Computed values

Within r2SCAN+rVV10, Rb$_2$DyErSe$_4$ in No. 10 (remark: 4f levels left out) is found to have a calculated bandgap of 2.2 eV.
NaUCl$_4$ in No. 12 was studied in r2SCAN+rVV10 shifted to the HSE06 gap, where its refractive index at 589 nm in a direction 42° from the a axis equals 1.81, its refractive index n for 589 nm light polarised at 30° to the c axis equals 1.82 and its real part of the refractive index for E ∥ b at 589 nm equals 2.10.
Within r2SCAN meta-GGA, Y$_3$TaRu$_4$ in No. 123 is found to have a calculated energy gap including spin-orbit interaction of 0.00 eV.
Within r2SCAN meta-GGA, HfMnIrAl in No. 119 is found to have a magnetic moment of 0.0 μB/atom.
Na$_2$SrNpTe$_4$ in No. 10 was studied in r2SCAN+rVV10, where its electron band mass equals 4.70 m₀.
CdIn2SiAs4 in I-42m was studied in HSE06 hybrid DFT, where its calculated bandgap equals 1.0 eV.
Within r2SCAN meta-GGA, RbBe$_2$(BO$_3$)F$_2$ (RBBF) in No. 155 is found to have a bulk-to-shear modulus ratio of 1.42, a longitudinal wave speed c$_L$ of 6.06 km s⁻¹, a transverse elastic wave velocity v$_t$ of 3.65 km s⁻¹, an average elastic wave velocity v$_m$ of 4.04 km s⁻¹, a θ$_D$ of 518 K and an amorphous limit of the lattice thermal conductivity of 1.4 W m⁻¹ K⁻¹.
Within r2SCAN meta-GGA, Ca$_2$AlTiSi$_2$O$_9$F in No. 2 is found to have a formation energy from the elements of -3.4 eV/atom.
Na$_2$LaInCl$_6$ in No. 146 was studied in r2SCAN+rVV10, where its V$_{zz}$ at the La nucleus equals 2.77 ×10²¹ V/m², its asymmetry parameter of the electric field gradient at La equals 0.00, its La quadrupolar coupling magnitude equals 13.8 MHz, its highest NQR transition frequency for La equals 2.96 MHz, its V$_{zz}$ at the In nucleus equals 2.54 ×10²¹ V/m² and its asymmetry parameter of the electric field gradient at In equals 0.00.
AgCuCo$_2$F$_8$ in No. 65 was studied in r2SCAN meta-GGA, where its mean combined spin moment of each Co atom and the polarization it induces equals 2.81 μB.
Within r2SCAN meta-GGA, CoCuSb in No. 129 is found to have a ⟨q$_{Bader}$⟩(Co) of 0.04 e, a ⟨q$_{Bader}$⟩(Cu) of 0.00 e and a ⟨q$_{Bader}$⟩(Sb) of -0.04 e.
Within r2SCAN meta-GGA, TaNb$_6$W$_3$ in No. 11 is found to have a shortest Nb–W distance of 2.77 angstrom, a Nb–Nb nearest-neighbor distance of 2.82 angstrom and a shortest Ta–Nb distance of 2.83 angstrom.
Within r2SCAN+rVV10, tetragonal Ag2ScGaSe4 in I-4, no. 82 is found to have a ⟨q$_{Bader}$⟩(Ag) of 0.34 e, a ⟨q$_{Bader}$⟩(Sc) of 1.76 e, a ⟨q$_{Bader}$⟩(Ga) of 1.11 e and a ⟨q$_{Bader}$⟩(Se) of -0.89 e.
Rh$_3$AuGa$_2$ in No. 123 was studied in r2SCAN meta-GGA, where its plasma energy ħω_p equals 4.98 eV, its Fermi-surface rms average of v$_F$ equals 5.33 ×10⁵ m/s, its figure of merit ρ$_{0λ}$ equals 11.4 ×10⁻¹⁶ Ω m², its smallest intraband plasma frequency equals 3.79 eV, its ħω_p (max) equals 5.49 eV and its ρλ product along the best axis equals 9.31 ×10⁻¹⁶ Ω m².
RbSe$_6$ in No. 15 was studied in r2SCAN+rVV10, where its plasma energy ħω_p equals 4.24 eV, its Fermi-surface rms average of v$_F$ equals 12.7 ×10⁵ m/s, its figure of merit ρ$_{0λ}$ equals 34.7 ×10⁻¹⁶ Ω m², its smallest intraband plasma frequency equals 0.13 eV, its ħω_p (max) equals 7.33 eV and its ρλ product along the best axis equals 11.6 ×10⁻¹⁶ Ω m².
Mg$_2$Cu$_3$Al$_2$ in No. 166 was studied in r2SCAN meta-GGA, where its resistivity × MFP, worst axis equals 14.0 ×10⁻¹⁶ Ω m².